Simulation summary

Crystal  Case  Functional  Remark  Height above the adsorbate-free surface's top heavy atom [Å]
amino-functionalized (001) facet of monoclinic-phase HfO<sub>2</sub>, carrying 3.8 NH<sub>2</sub> bridges and 3.8 OH bridges per nm²  F atom (in C4F5; bonded to C; F-C 1.33 Å; one of 4 alike) of reacted hexafluorobutadiene (split into C4F5 (on O) and F (on Hf)), θ = 0.95 nm⁻²  r²SCAN+rVV10  the surface is metastable, as it has a lower form; other products may be lower  2.1